Task: estimate the transition-state theory on rev-vdW-DF2//r2SCAN+rVV10 (no better than guessing on published processes) result for the initial uptake of tricarbonyl(trimethylenemethane)ruthenium with no inhibitor on bare TiN(100) versus amorphous Si3N4 with 4.3 NH2 and 4.3 NH per nm² (precursor at 10 Pa) (remark: this method missed its lab check on sticking probabilities; first steps on ideal surfaces, not a film's selectivity; one patch of a glass that a learned potential made; the limits are for a further step that takes 1 s or no time; the slab has a lower form; this approach missed its lab check on selectivity).
Answer: lower bound on log₁₀(r_TiN(100)/r_Si3N4) at 150 °C 3.8, lower bound on log₁₀(r_TiN(100)/r_Si3N4) at 250 °C 0.6, lower bound on log₁₀(r_TiN(100)/r_Si3N4) at 350 °C -1.6, upper end of the estimated range of log10 of the TiN(100)-to-Si3N4 uptake rate ratio at 150 °C 13.7, upper end of the estimated range of log10 of the TiN(100)-to-Si3N4 uptake rate ratio at 250 °C 12.0 and upper end of the estimated range of log10 of the TiN(100)-to-Si3N4 uptake rate ratio at 350 °C 9.7